{"compound": "KGa6", "space_group": "Pm-3m", "method": "r2SCAN", "N(E) within ~0.2 eV of EF [states/eV per atom]": 0.377}
{"compound": "Ga4Ru2TaTi", "space_group": "No. 99", "method": "PBEsol", "N(E) within ~0.2 eV of EF [states/eV per atom]": 0.683}
{"compound": "Ni5Cu", "space_group": "P-6m2", "method": "PBEsol+SOC", "N(E) within ~0.2 eV of EF [states/eV per atom]": 1.703, "highest spin moment of any atom [μ_B]": 0.634, "maximum absolute m_orb over all atomic sites [μ_B]": 0.049}
{"compound": "TaMo2", "space_group": "Fd-3m", "system": "on the lattice of TaV2", "method": "HSE06", "N(E) within ~0.2 eV of EF [states/eV per atom]": 0.714}
{"compound": "LuNiGa2", "space_group": "Cmcm", "method": "LDA", "remark": "doubtful: the average over energy may be far from the value at the Fermi level itself, and can even change the other way", "N(E) within ~0.2 eV of EF [states/eV per atom]": 0.375}
{"compound": "Cd3SbBr3", "space_group": "No. 221", "method": "HSE12s", "N(E) within ~0.2 eV of EF [states/eV per atom]": 0.075}
{"compound": "AlGa2As3", "space_group": "No. 22", "system": "keeping the Ga2AlSb3 lattice", "method": "r2SCAN", "N(E) within ~0.2 eV of EF [states/eV per atom]": 0.379}
{"compound": "Zr2Hf3C4N", "space_group": "No. 160", "system": "keeping the Hf3V2C4N lattice", "method": "rMS-RPBEl", "N(E) within ~0.2 eV of EF [states/eV per atom]": 0.150}
{"compound": "FeCrV2", "space_group": "No. 225", "system": "[110]–[001] shear strain: +1.5%", "method": "WC", "N(E) within ~0.2 eV of EF [states/eV per atom]": 0.499, "mean magnitude of the group velocity on the Fermi surface [10⁵ m/s]": 2.790}
{"compound": "Ag6TaMg", "space_group": "No. 123", "system": "keeping the MgTaPd6 lattice", "method": "BLYP", "N(E) within ~0.2 eV of EF [states/eV per atom]": 0.684}
{"compound": "GaCoRuTa", "space_group": "No. 216", "method": "HISS", "N(E) within ~0.2 eV of EF [states/eV per atom]": 0.229, "spin polarisation near the Fermi level [%]": 100, "highest spin moment of any atom [μ_B]": 1.573}
{"compound": "AlAg6Mg", "space_group": "No. 123", "method": "WC", "N(E) within ~0.2 eV of EF [states/eV per atom]": 0.294}
{"compound": "Ti5Si", "space_group": "Cmmm", "system": "at 5 GPa", "method": "r2SCAN", "N(E) within ~0.2 eV of EF [states/eV per atom]": 1.017, "enthalpy difference with respect to the R32 structure [meV/atom]": 29.68}
{"compound": "Ni3Ta2", "space_group": "No. 129", "system": "+1% (001) biaxial strain, out-of-plane dimension fixed", "method": "OFR2", "N(E) within ~0.2 eV of EF [states/eV per atom]": 0.483}
{"compound": "hexagonal nickel nitride", "system": "biaxially strained by +1% in the (10-10) plane", "method": "r2SCAN", "N(E) within ~0.2 eV of EF [states/eV per atom]": 0.575, "E(ε) − E(0) [meV/atom]": 1.770, "average in-plane normal stress (+ tensile, − compressive) [GPa]": 2.909}
{"compound": "ZnGaCuPt", "space_group": "No. 216", "method": "mBEEF", "N(E) within ~0.2 eV of EF [states/eV per atom]": 0.264, "mean magnitude of the group velocity on the Fermi surface [10⁵ m/s]": 11.82}